compound, case, theory, remark, result
an extra Ca atom in amorphous SiBCN with 8% H, "charge 0, mean over cells", DD-PBE0 on r2SCAN geometries, not checked against measurements; the glass is a bond-switching model; the guest binds to a flaw of the glass in some cells; a lower path may be missing, E_m for migration 10 Å away from the lowest-energy site 2.67 eV
one H2 molecule on free-standing graphene with a six-atom hole (one ring) whose 6 rim atoms each carry one H, at the transition state for passing through, r2SCAN+rVV10, -, perpendicular distance d of the centre of mass from the sheet's central plane 0.00 angstrom; lateral distance of the center of mass from the defect center 0.00 angstrom; acute angle between the molecule's axis and the sheet's normal 27 degrees; Bader charge q of the molecule 0.02 e; shortest distance from the molecule's H to the sheet's H 1.86 Å; H-H bond length in the molecule 0.738 Å
Me2AlCl adsorbed on the Ge(100)-(2×1) surface with each dimer atom capped by one H, "intact molecule, surface coverage 0.78 nm^-2", r2SCAN+rVV10, not checked against measurements, binding energy relative to ½ (Me2AlCl)2 in the gas phase (negative = more stable than the free molecule) 0.04 eV
Ti-doped Σ7 (321)[-111] symmetric tilt grain boundary in fcc Cu, one segregated atom for every 0.96 nm² of boundary, r²SCAN, only its sign was checked against measurements, "Rice-Wang change in work of separation per solute atom, solute left in its as-cleaved position (negative if embrittling) 0.72 eV; change in ideal work of separation per area, solute remaining where cleavage leaves it 0.12 J/m2"